With r2SCAN+rVV10, we obtain for triclinic S9Sb8Se3 in P-1 an elastic constant (C11) of 92.3 GPa, an elastic constant (C12) of 26.7 GPa, an elastic constant (C13) of 17.3 GPa, an elastic constant (C22) of 46.4 GPa, an elastic constant (C23) of 14.2 GPa and an elastic constant (C33) of 34.1 GPa.